Calculations on monoclinic Hf4VRuN4 (Cm, monoclinic) with HSE06 hybrid DFT yield a DOS near E_F (about ±0.2 eV) of 0.286 states/eV per atom.
With r2SCAN meta-GGA, we obtain for TiCo5 (F-43m) (+0.75% biaxial strain in the (001) plane) (remark: doubtful) a DOS near E_F (about ±0.2 eV) of 1.039 states/eV per atom, a spin polarisation in the vicinity of the Fermi level of -56.90 %, a largest atomic spin magnetic moment of 1.903 μB, an orbital magnetic moment μ_L of the most magnetic species of 0.069 μB, an E(ε) − E(0) of 1.073 meV/atom and an avg. in-plane stress (+ = tension) of 1.662 GPa.
With HSE06+D3(BJ), we obtain for triclinic HgGaCl4 (P-1, triclinic) a theoretical smallest direct gap of 3.833 eV.
Calculations on SnGe (C2/m) with PET-MAD-S 1.6 (machine-learned potential) yield a V/N of 29.0 Å³/atom.
Calculations on LiSr2AgO4 (P4/mmm) with B3PW91 yield a theoretical smallest direct gap of 2.642 eV.
Calculations on monoclinic MnRuIr4 (P2/m, monoclinic) with r2SCAN meta-GGA yield a magnetic moment per atom of 0.41 μB/atom.
With r2SCAN+D3(BJ), we obtain for trigonal HfTi2Te6 (P-31m, trigonal) (+2.4% biaxial strain in the (0001) plane) a V/N of 29.2 Å³/atom.
With r2SCAN+SOC, we obtain for tetragonal Cu9Zn2Ge (P4/mmm, tetragonal) a formation enthalpy of -0.04 eV atom⁻¹.